ωB97M-V/SMD//B3LYP-D4 predicts that the B-O bond of BF2-OSi(OH)3 (model cluster of borosilicate glass) cleaved in water by two HF units (3 additional explicit water molecules, 1 M preassociated etchant, associative pathway) (remark: this method missed its lab check; no saddle was found, so a constrained structure stands in for it) has a ΔE(TS3, B–O cleavage) relative to isolated reactants of -16.8 kJ/mol.